DFT results

orthorhombic Hf<sub>2</sub>ZrIr<sub>2</sub>CuAl<sub>3</sub> (space group Amm2) by DFT-r2SCAN → average QTAIM charge of Hf 1.68 e, average QTAIM charge of Zr 1.64 e, average QTAIM charge of Ir -3.06 e, average QTAIM charge of Cu -2.64 e, average QTAIM charge of Al 1.25 e